First-principles data

According to r²SCAN+SOC, TiNbGe2 (Amm2) (+0.75% biaxial strain in the (100) plane) (remark: doubtful: it includes the strain energy of another functional's geometry) has an energy difference ΔE with respect to the unstrained lattice of -2.101 meV atom⁻¹.
At the GFN1-xTB (tight binding) level, ZrSi₃C₄ (#6) (at 3 GPa) (remark: doubtful: it relaxed to a cell whose proportions differ from the given one's by over 8%) shows an electronic DOS in a window of about ±0.2 eV centered on the Fermi energy of 0.421 states/eV per atom.